Calculated properties

Formula & Space group & System & Method & ε$_⊥$ (normal to the (001) plane) [%] \\
\hline
NaLiCdTiO$_4$ & I-4, No. 82 & (001) plane strained biaxially by -1.5% & DFT-r2SCAN & 2.815 \\
Ag$_2$ZnSnTe$_4$ & I-4, No. 82 & (001) plane strained biaxially by +2.25% & DFT-r2SCAN & -3.086 \\
Li6S2Se & I4/mmm & +0.75% biaxial strain in the (001) plane & DFT-r2SCAN & -0.336 \\
Li$_2$GeMoN$_4$ & I-4, No. 82 & (001) plane strained biaxially by +1% & DFT-HSE06 & -0.932 \\
AgCd$_2$InS$_4$ & I-42m, No. 121 & (001) plane strained biaxially by -1.5% & DFT-r2SCAN & 2.252 \\
MgCdTe2 & P-4m2 & +3% biaxial strain in the (001) plane & DFT-r2SCAN & -4.244 \\
MgCdPt$_2$In$_2$ & P-4m2, No. 115 & (001) plane strained biaxially by +2% & DFT-r2SCAN & -2.130 \\
Cs2ZnF5 & P4/mmm & -2% biaxial strain in the (001) plane & DFT-r2SCAN & 1.509 \\
Ba$_6$InGaO$_{10}$ & I-42m, No. 121 & (001) plane strained biaxially by +1.5% & DFT-r2SCAN & -1.293 \\
TaNbCo$_6$Al$_4$ & I4/mmm, No. 139 & (001) plane strained biaxially by -1.5% & DFT-r2SCAN & 1.238 \\
chalcopyrite ZnGeP2 & I-42d & +3.6% biaxial strain in the (001) plane & DFT-r2SCAN & -3.245 \\
sodium hydrogen sulfide & I4/m, No. 87 & (001) plane strained biaxially by +2.4% & DFT-r2SCAN & -0.253 \\
Nb$_2$Pt & I4/mcm, No. 140 & (001) plane strained biaxially by +1.6% & DFT-r2SCAN & -0.893 \\
Ti$_4$RuPd & P4/mmm, No. 123 & (001) plane strained biaxially by -1% & DFT-r2SCAN & 1.086 \\
GeSi$_7$ & P-4m2, No. 115 & (001) plane strained biaxially by +1.5% & DFT-r2SCAN & -1.105 \\
HfPd$_6$Zn & P4/mmm, No. 123 & (001) plane strained biaxially by +0.75% & DFT-r2SCAN & -1.139 \\
tetragonal zircon BiVO4 & I41/amd & +0.8% biaxial strain in the (001) plane & DFT-r2SCAN & -0.498 \\
Si7C & P-4m2 & -0.5% biaxial strain in the (001) plane & DFT-r2SCAN & 0.350 \\
SrLa$_2$S$_2$F$_4$ & I4/mmm, No. 139 & (001) plane strained biaxially by -0.5% & DFT-HSE06 & 0.448 \\
MoCo & P4/mmm, No. 123 & (001) plane strained biaxially by -1% & DFT-r2SCAN & 0.821 \\
AgIn$_2$PSe$_2$ & I-4m2, No. 119 & (001) plane strained biaxially by +0.5% & DFT-HSE06 & -0.623 \\
TiRh$_2$Al$_3$ & P4/mmm, No. 123 & (001) plane strained biaxially by +1.5% & DFT-r2SCAN & -1.690 \\
Zr$_3$AgZn$_2$ & P4/mmm, No. 123 & (001) plane strained biaxially by -1.6% & DFT-r2SCAN & 2.686 \\
Ti$_3$Pd$_5$ & P4/mmm, No. 123 & (001) plane strained biaxially by -1.5% & DFT-r2SCAN & 1.696 \\